Simulation summary

An atomically thin sheet of V2CAs2 [R-3m] (thickness of 2 layers) was studied in r2SCAN+rVV10, where its work function equals 5.24 eV.

Within DFT-PBEsol, ScNi2Pt2Au [Imm2] is found to have an incompressibility of 200 GPa.

Within DFT-r2SCAN, La3PdGa3Ge2 [P-62m] is found to have an a-axis length of 7.332 Å, a unit-cell edge length c of 4.406 Å, a mass density of 7.104 g/cm3, a nearest-neighbor distance averaged over all atoms of 2.870 Å and a minimum atomic pair distance r_min of 2.746 Å.

Sb at the Ni position (6-fold site) in Ni2Mo3O8 [P63mc] (1-in-4 replacement) was studied in DFT-PBEsol (remark: doubtful: the cells may differ in a second way, such as a distortion that only some of them made, so their differences needn't come from the stated change), where its largest on-site spin moment equals 1.453 μB.

Zr2TaNbNi4Ge8 [I4mm] was studied in DFT-HSE06 (remark: doubtful: it includes the strain energy of another functional's geometry), where its mixing energy relative to ZrNbNi2Ge4 and ZrTaNi2Ge4 in the P4mm structure equals 22.80 meV/atom.

The (010) surface of TaPt5 [C2/m] (7.8 Å film) was studied in EAM (force field), where its surface energy per unit area equals 2.03 J/m².

Within DFT-PBEsol, EuMoO4Cl [C2/m] is found to have a largest on-site spin moment of 6.095 μB.

Within DFT-HSE06, the (11-20) face of Co2AuCuSn4 [P-3m1] (10.1 Å thick film) is found to have a D(E) averaged from about 0.2 eV below to about 0.2 eV above EF of 0.472 states/eV per atom.

Sc4RuCu2Ga [R-3m] was studied in DFT-r2SCAN, where its D(E) averaged from about 0.2 eV below to about 0.2 eV above EF equals 0.538 states/eV per atom.

Within DFT-r2SCAN, neutral H in an interstitial position in Hf5TaC2 [P3m1] (32-atom supercell, elemental reference states) is found to have a ΔEf of -0.81 eV.

Within DFT-HSE06, WFe2Al [P4/mmm] is found to have a D(E) averaged from about 0.4 eV below to about 0.4 eV above EF of 0.414 states/eV per atom.

Si at the Ge position in Mn3SnGe2 [P6/mmm] (1-in-12 replacement) was studied in DFT-PBEsol, where its D(E) averaged from about 0.4 eV below to about 0.4 eV above EF equals 0.625 states/eV per atom, its spin polarisation in the vicinity of the Fermi level equals -4.64 %, its net spin magnetization integrated over the cell equals 33.66 μB and its largest on-site spin moment equals 2.000 μB.